Compound  System  Theory  Remark  Stable charge state at the VBM of amorphous In2O3 [e]  Defect charge state with the Fermi level at the conduction band edge of amorphous In2O3 [e]
substitutional nitrogen (N_O) near the interface in an amorphous HfO2-on-In2O3 stack, both layers amorphous  in the amorphous In2O3, 2.3 Å away from interface 1  r2SCAN  one site in one model; shallow levels aren't counted; includes a wider rearrangement of the stack; its depth differs with its charge  7  2